First-principles data

At the PW91 level, orthorhombic RbAuSe (Cmcm) ((100) in-plane biaxial strain of +0.8%) shows a hole mass (harmonic mean over directions) of 0.919 m_e, an energy relative to the unstrained cell of 0.491 meV/atom and a mean in-plane stress, positive in tension of 0.256 GPa.
According to r2SCAN, trigonal GaScBN3 (P3m1) has a hole mass (harmonic mean over directions) of 0.630 m_e.
According to PBEsol, monoclinic Ge2ZnO3 (C2/m) has a hole mass (harmonic mean over directions) of 1.188 m_e.
At the vdW-DF-cx level, trigonal In2Ga6Te3Se5 (P3m1) shows a hole mass (harmonic mean over directions) of 0.114 m_e.
At the PBE level, Na2TaNbO6 (P4/mmm) (-4.5% biaxial strain in the (001) plane, other dimensions held) (remark: doubtful) shows a hole mass (harmonic mean over directions) of 1.596 m_e.
At the PBEsol level, Sn2S3Se (Imm2) (+2.4% uniaxial strain along [100], other dimensions held) (remark: doubtful) shows a hole mass (harmonic mean over directions) of 0.756 m_e.
According to PBEsol, trigonal PbZnI4 (P3m1) ((0001) in-plane biaxial strain of +2.4%) has a hole mass (harmonic mean over directions) of 0.633 m_e.
At the PBE+D3 level, CdZnS2 (P-4m2) (at 1.5 GPa) shows a hole mass (harmonic mean over directions) of 0.324 m_e.
At the LDA level, paraelectric antimony sulfoiodide (+2.4% [010] uniaxial strain, lateral dimensions fixed) shows a hole mass (harmonic mean over directions) of 0.460 m_e, an energy relative to the unstrained cell of 3.234 meV/atom and a uniaxial stress, positive in tension of 1.575 GPa.
At the PBE level, trirutile zinc tantalate shows a hole mass (harmonic mean over directions) of 1.984 m_e.
According to r2SCAN, orthorhombic TiGeSi2O8 (Immm) (+2% biaxial strain parallel to (100), zero out-of-plane strain) has a hole mass (harmonic mean over directions) of 1.608 m_e and a mean in-plane stress, positive in tension of 10.17 GPa.
At the PBE+D3(BJ) level, trigonal ordered GaSe0.5S0.5 (P3m1) (+1% strain applied along the [1-100] axis) shows a hole mass (harmonic mean over directions) of 0.296 m_e, an energy relative to the unstrained cell of 0.575 meV/atom and a uniaxial stress, positive in tension of 0.915 GPa.
At the PBE level, ZnHfO3 (R3c) (-2% biaxial strain in the (11-20) plane) shows a hole mass (harmonic mean over directions) of 3.106 m_e, an energy relative to the unstrained cell of 8.750 meV/atom and a mean in-plane stress, positive in tension of -5.797 GPa.
According to PBE, BaCdSbF (P4/nmm) has a hole mass (harmonic mean over directions) of 0.315 m_e.
According to r2SCAN, gamma-Si3N4 (Fd-3m) (remark: doubtful) has a hole mass (harmonic mean over directions) of 0.755 m_e.
At the r2SCAN level, YInAlN3 (P3m1) (-3% biaxial strain in the (0001) plane) (remark: doubtful) shows a hole mass (harmonic mean over directions) of 0.649 m_e.
At the GLLB-SC level, monoclinic Y2Al3BN6 (Cm) shows a hole mass (harmonic mean over directions) of 1.171 m_e.
According to PBEsol, trigonal Ga2AlN3 (P3m1) (+2% biaxial strain parallel to (11-20), zero out-of-plane strain) has a hole mass (harmonic mean over directions) of 0.555 m_e and a mean in-plane stress, positive in tension of 8.612 GPa.
According to PBE, orthorhombic Hf2TiSiO8 (Cmm2) has a hole mass (harmonic mean over directions) of 2.411 m_e.
At the LDA level, orthorhombic PbGeO2 (Cmc2_1) (same cell size and shape as SnGeO2) (remark: doubtful) shows a hole mass (harmonic mean over directions) of 1.398 m_e.
According to PBEsol, cubic ordered In0.75Ga0.25P (P-43m) (-3% biaxial strain parallel to (001), zero out-of-plane strain) has a hole mass (harmonic mean over directions) of 0.188 m_e, an energy relative to the unstrained cell of 22.85 meV/atom and a mean in-plane stress, positive in tension of -5.377 GPa.
According to PBEsol, monoclinic ordered CdSe0.5Te0.5 (Cm) has a hole mass (harmonic mean over directions) of 0.125 m_e.
According to PW91, monoclinic ScGa2PO7 (Cm) (+1.5% strain applied along the [010] axis) (remark: doubtful) has a hole mass (harmonic mean over directions) of 3.944 m_e.
At the LDA level, tetragonal CuBS2 (I-42d) ((001) in-plane biaxial strain of -1.2%) shows a hole mass (harmonic mean over directions) of 0.572 m_e.